Within r2SCAN+rVV10, As3 Ba1 Mo3 (P63/m) is found to have a net magnetization of 0.0 μ_B/atom.
Within DFT-PBEsol, Li2 Tl1 (Cmcm) is found to have an electrical resistivity at 300 K of 18 micro-ohm cm.
Within DFT-r2SCAN, Na1 Sb1 Se2 (R-3m) is found to have a static dielectric constant ε0 of 121.
Ni2 Sc1 Zr3 (Cmmm) was studied in DFT-r2SCAN, where its calculated VBM–CBM gap equals 0.0 eV.
lithium stannate (C2/c) was studied in DFT-HSE06, where its heat of formation equals -1.9 eV atom⁻¹.
Within DFT-r2SCAN, I6 Pb1 Pt1 (R-3) is found to have a main component Vzz of the iodine EFG tensor of 79.18 10²¹ V/m², an EFG asymmetry parameter η at I of 0.46 and a CQ(¹²⁷I) of 1317.2 MHz.
Ac1 Pt1 Si3 (I4mm) was studied in DFT-PBEsol, where its atomic volume equals 19 A^3/atom.
Within DFT-r2SCAN, As1 Mg1 S3 (C2/m) is found to have a heat of formation of -0.7 eV atom⁻¹.
Bi1 Th2 (I4/mmm) was studied in anisotropic Eliashberg theory in r2SCAN, where its superconducting transition temperature from anisotropic Eliashberg theory with the r2SCAN functional equals 0.0 K.
P2 Rb2 S6 (Immm) was studied in DFT-HSE06, where its calculated smallest direct gap equals 2.76 eV.
Within r2SCAN+rVV10, Cl1 O4 Ta1 (P21) (remark: without LO-TO splitting) is found to have a highest phonon wavenumber at q = 0 (without LO–TO splitting) of 958 cm^-1.
Os1 V3 Zr2 (R-3m) was studied in DFT-r2SCAN (remark: the magnetic order is undecided), where its net magnetization equals 0.0 μ_B/atom.
Cs3PO4 (Cm) was studied in DFT-PBEsol, where its net magnetization equals 0.0 μ_B/atom.
Ac3 Ba1 (I4/mmm) was studied in DFT-r2SCAN, where its heat of formation equals 0.1 eV atom⁻¹.
Within r2SCAN, of the electrons alone, at long wavelengths, thallium(I) fluoride (Pmmn) is found to have a linear birefringence of 0.146 and an optical index n of 2.078. Measurements on TlF (Pbcm) find a refractive index of 2.055 (at 589 nm).
Within DFT-r2SCAN, B1 F5 Li2 (P-1) is found to have an atomic volume of 10 A^3/atom.
Within r2SCAN+rVV10, Bi1 Cs1 Sn1 (P-6m2) is found to have an atomic volume of 42 A^3/atom.
Within the Bethe-Salpeter equation (on r2SCAN's bands), dolomite-type barium titanium borate (R-3) is found to have a lowest singlet exciton binding energy from the Bethe–Salpeter equation of 1.161 eV, a first bright exciton energy above S1 of 488 meV, an energy spacing from the lowest singlet exciton (S1) to the first nondark one of 488 meV, a total oscillator strength of the first bright excitonic transition of 0.20 per nm³, a f_osc (first bright exciton, optimal polarization) of 0.3 per nm³ and an exciton singlet–triplet splitting of 48.0 meV.
1T-molybdenum disulphide was studied in r2SCAN+rVV10, from the Fermi surface, where its ⟨ωp⟩ equals 3.31 eV.
Within DFT-r2SCAN, Ce1 N2 Se1 Zr1 (P3m1) is found to have a crystallographic density Dx of 6.61 g/cm³, a decomposition energy (negative if stable) of 45 meV/atom and a cohesive energy per atom of 6.20 eV atom⁻¹.
Be1 C4 Cd1 N4 S4 (P21) was studied in DFT-r2SCAN, where its atomic volume equals 25 A^3/atom.
Within r2SCAN+rVV10, Ca2 Ge3 La3 (P63/mcm) is found to have an atomic volume of 29 A^3/atom.
IBr (Cmcm) was studied in rev-vdW-DF2, where its atomic volume equals 36 A^3/atom.
YGaAl (P-6m2) was studied in DFT-r2SCAN, where its r2SCAN resistivity of a square wire of width 8 nm at 300 K equals 32.2 micro-ohm cm.
Be1 F4 Sn1 (Pmn21) was studied in DFT-PBEsol, where its minimum principal piezoelectric strain coefficient for a field along the polar axis equals 3.2 pC/N, its max. thickness-shear k² equals 38.1 %, its largest thin-film transverse piezoelectric coefficient e31,f equals 0.46 C/m² and its highest thin-film figure of merit for energy harvesting (e31,f²/ε) equals 3.1 GPa.
Within DFT-r2SCAN, Be1 Cu1 Li2 P2 (P-4m2) is found to have a heat of formation of -0.5 eV atom⁻¹.
Within DFT-r2SCAN, Al3 La1 Ni2 (Cmcm) is found to have a heat of formation of -0.7 eV atom⁻¹.
Within r2SCAN+rVV10, NaMnBi (Cmcm) is found to have a maximum local moment m_max of 4.25 Bohr magnetons, a saturation magnetisation μ_0M_s of 0.00 T and an energy by which FM order is favored over the best competing order of -274 meV per magnetic atom. Experimentally, NaMnBi (PbFCl type, P4/nmm) has an ordered moment of 4.58 μB (for Mn, extrapolated to 0 K).
Hg1 I4 (C222) was studied in r2SCAN+rVV10, from the optical spectrum, where its ħω_p (Drude) equals 3.88 eV.
Within r2SCAN+rVV10, Ba2 Cs2 H3 N1 (R-3m) is found to have a heat of formation of -0.5 eV atom⁻¹.
NiAs-type PtBi (P63/mmc) was studied in DFT-PBEsol, where its electrical resistivity at 300 K equals 11 micro-ohm cm.
Ba3 N1 Sn1 (P4/mmm) was studied in DFT-r2SCAN, where its crystallographic density Dx equals 5.32 g/cm³, its cohesive energy per atom equals 3.52 eV atom⁻¹ and its density of states at the Fermi energy equals 0.673 per eV per atom.